Simulation summary

- Pd6In2Bi (space group P-62m): DFT (r2SCAN) mean Bader atomic volume of palladium 17.8 Å^3, mean Bader atomic volume of indium 15.9 Å^3, mean Bader atomic volume of bismuth 18.8 Å^3